First-principles data

GFN1-xTB (tight binding) run on W3TaSe8 (Pmm2, #25) finished: lowest zone-center optical phonon frequency (negative if imaginary) = 20.48 1/cm
MACE-MPA-0 (machine-learned potential) run on CuCo4Ta2Ti3 (P4mm, #99) (remark: doubtful: it relaxed to a cell whose proportions differ from the given one's by over 8%) finished: lowest zone-center optical phonon frequency (negative if imaginary) = 46.18 1/cm
MACE-MPA-0 (machine-learned potential) run on SrCaTi2O6 (I-42m) finished: lowest zone-center optical phonon frequency (negative if imaginary) = -113.5 1/cm
PBE+D4+SOC run on CdZnTe2 (P-4m2) finished: lowest zone-center optical phonon frequency (negative if imaginary) = 37.82 1/cm
DFT (PBE) run on ordered SnSe0.5S1.5, ultrathin sheet finished: lowest zone-center optical phonon frequency (negative if imaginary) = 65.07 1/cm
DFT (PBE) run on HfSiO4 (Cmmm) finished: lowest zone-center optical phonon frequency (negative if imaginary) = 140.1 1/cm
DFT (PBE) run on Ba3SiSe (P3m1), on the lattice of Sr3SiSe finished: lowest zone-center optical phonon frequency (negative if imaginary) = 43.92 1/cm
DFT (PBE) run on BaSrO2 (R-3m), -4.5% biaxial strain in the (0001) plane, other dimensions held finished: lowest zone-center optical phonon frequency (negative if imaginary) = 86.39 1/cm, ε_∞ (isotropic average) = 4.175
DFT (PBEsol) run on MoCrN2 (P-3m1, #164) finished: lowest zone-center optical phonon frequency (negative if imaginary) = 183.8 1/cm
DFT (PBEsol) run on paraelectric NbLiO3 finished: lowest zone-center optical phonon frequency (negative if imaginary) = -199.1 1/cm
SevenNet-0 (machine-learned potential) run on HfMgO3 (P4mm, #99) finished: lowest zone-center optical phonon frequency (negative if imaginary) = 58.54 1/cm
DFT (PBE) run on Li3In (Pm-3m) finished: lowest zone-center optical phonon frequency (negative if imaginary) = 183.8 1/cm
MACE-MPA-0 (machine-learned potential) run on Bi2Cd2O7 (Fd-3m, #227) finished: lowest zone-center optical phonon frequency (negative if imaginary) = 56.22 1/cm
EAM (force field) run on CoAg3 (Pmmm) finished: lowest zone-center optical phonon frequency (negative if imaginary) = 81.30 1/cm
DFT (PBEsol) run on AlNi (R-3m), +4.5% biaxial strain in the (0001) plane, other dimensions held finished: lowest zone-center optical phonon frequency (negative if imaginary) = 185.8 1/cm
MACE-MPA-0 (machine-learned potential) run on Cd2PI (P3m1, #156), +2% uniaxial strain along [11-20] finished: lowest zone-center optical phonon frequency (negative if imaginary) = 31.36 1/cm
DFT (PBE) run on wurtzite AlN (P63mc), +2.4% uniaxial strain along [11-20] finished: lowest zone-center optical phonon frequency (negative if imaginary) = 236.6 1/cm, ε_∞ (isotropic average) = 4.572, static refractive index n(0) averaged over directions = 2.138; vs measured: unstrained AlN (P63mc): electronic permittivity = 4.6, refractive index = 2.15 (infrared)
PET-MAD-S 1.6 (machine-learned potential) run on ordered Sn0.5Ge0.25Si0.25 (R3m, #160) finished: lowest zone-center optical phonon frequency (negative if imaginary) = 47.10 1/cm
PET-OMat-S (machine-learned potential) run on SnIn4Ag3 (Pm, #6) finished: lowest zone-center optical phonon frequency (negative if imaginary) = 29.13 1/cm
DFT (PBEsol) run on NaCuS (P4/nmm) finished: lowest zone-center optical phonon frequency (negative if imaginary) = 93.15 1/cm
Stillinger-Weber (force field) run on sphalerite (ZnS), -1.5% biaxial strain in the (001) plane finished: lowest zone-center optical phonon frequency (negative if imaginary) = 475.1 1/cm
PBE+D3(BJ) run on cubic CdTe (F-43m, #216), +3.6% uniaxial strain along [001] finished: lowest zone-center optical phonon frequency (negative if imaginary) = 137.9 1/cm
r2SCAN meta-GGA run on ZnSnO3 (R32) finished: lowest zone-center optical phonon frequency (negative if imaginary) = 96.03 1/cm
PET-OMat-S (machine-learned potential) run on 3C-SiC (F-43m, #216), -1% biaxial strain in the (111) plane finished: lowest zone-center optical phonon frequency (negative if imaginary) = 787.3 1/cm
DFT (PBEsol) run on YKCs2Cl6 (Fm-3m, #225) finished: lowest zone-center optical phonon frequency (negative if imaginary) = -45.70 1/cm, ε_∞ (isotropic average) = 2.665, static refractive index n(0) averaged over directions = 1.632, birefringence n_∥ − n_⊥ relative to the optic axis = 0.000
DFT (PBE) run on Zr5SrBa4O15 (Cmmm, #65) finished: lowest zone-center optical phonon frequency (negative if imaginary) = -66.01 1/cm
DFT (PBE) run on L12 Pd3Au (Pm-3m), +2% biaxial strain in the (110) plane, other dimensions held finished: lowest zone-center optical phonon frequency (negative if imaginary) = 104.5 1/cm
PET-OMat-S (machine-learned potential) run on Fe2PI (P-6m2) finished: lowest zone-center optical phonon frequency (negative if imaginary) = 77.09 1/cm
DFT (PBEsol) run on LaB6 (Pm-3m, #221) finished: lowest zone-center optical phonon frequency (negative if imaginary) = 185.3 1/cm
DFT (PBEsol) run on ordered MgS0.5Se0.5 (P4/mmm, #123) finished: lowest zone-center optical phonon frequency (negative if imaginary) = 92.07 1/cm
GFN1-xTB (tight binding) run on In3TlPAs3 (Amm2, #38) finished: lowest zone-center optical phonon frequency (negative if imaginary) = 22.29 1/cm
MACE-MPA-0 (machine-learned potential) run on Ni3Fe2Mn (P4/mmm, #123) finished: lowest zone-center optical phonon frequency (negative if imaginary) = 101.2 1/cm